Computed values

| crystal | case | functional | remark | ΔE_IS vs. DB⁰ + H2(g) [eV] | energy of the transition state with respect to the neutral dangling bond plus free H2 [eV] | FS energy referenced to the separated reactants, neutral dangling bond and gas-phase H2 [eV] |
|---|---|---|---|---|---|---|
| Si_2O≡Si dangling bond near the interface in Si(001)/SiO2/Al2O3 | 0.5 Å into the Si from interface 1, the upper (001) face of Si against SiO2, total charge 0, reaction: Si• + H2 → Si-H + H | r²SCAN+rVV10 | one path at one site in one model; the released atom ends up bonded, not free; the same calculation in HSE06 missed its lab check | 0.09 | 0.92 | 0.17 |